Calculated properties

compound  space group  system  functional  result
first intermediate in the aqueous cleavage of the Ti-N bond of Ti(OH)3-NH2 (a cluster model of the oxidised surface of a nitride of Ti) by H3PO4  -  3 further explicit waters, etchant at 1 mol/L, a path on which the metal first binds the new group; at this point: with the bond whole and a new group other than water on the metal  B3LYP-D4/C-PCM  length of the Ti–N bond to the leaving group 2.196 Å
second intermediate in the aqueous cleavage of the Ti-N bond of Ti(OH)3-NH2 (a cluster model of the oxidised surface of a nitride of Ti) by HF2⁻  -  3 further explicit waters, etchant at 1 mol/L, a path on which the metal first binds the new group; at this point: with the bond whole and a new group other than water on the metal  B3LYP-D4/C-PCM  length of the Ti–N bond to the leaving group 2.209 Å
gaseous Ti(NHMe)4⁻  -  doublet, anion of: tetrakis(methylamido)titanium  ωB97X-D3(BJ)  Ti–N distance (center to ligand) 1.996 Å; minimum bond angle θ(N–Ti–N) 106 degrees; largest ∠N–Ti–N 117 degrees
the second transition state in the aqueous cleavage of the Ti-N bond of Ti(NH2)3-NHTi(NH2)3 (a cluster model of a nitrogen-rich nitride of Ti) by HF  -  3 further explicit waters, etchant at 1 mol/L, a path on which the metal first binds the new group; at this point: Ti-N breaks  B3LYP-D4/C-PCM  length of the Ti–N bond to the leaving group 3.323 Å; abs(ν_imag) 39 cm^-1
the third transition state in the aqueous cleavage of the Ti-N bond of Ti(OOH)(OH)2-NHTi(OH)3 (a cluster model of titanium nitride in peroxide) by HF2⁻  -  3 further explicit waters, etchant at 1 mol/L, a path on which the metal first binds the new group; at this point: Ti-N breaks  B3LYP-D4/C-PCM  length of the Ti–N bond to the leaving group 3.316 Å; abs(ν_imag) 50 cm^-1
Al  Fm-3m  Ti-N pair (Ti on Al's site and interstitial N), 108-site supercell  r²SCAN  distance between the titanium and nitrogen atoms in the most energetically favorable arrangement found 4.34 Å